First-principles data

1. ML PbI2 contacted by Ti(10-10): r2SCAN+rVV10 (remark: the sheet didn't stay whole) rigid work of separation 2.25 J/m^2, vertical distance between the monolayer and the surface 2.27 angstrom, WF of the contact 3.95 eV, change in E_vac after adding the 2D layer 0.417 eV
2. P4mm BaTiO3(100) on Fdd2 Au2O3(110): r2SCAN+rVV10 with HSE06 band edges hole barrier from the film into the substrate -1.49 eV, electron barrier from the substrate into the film -0.710 eV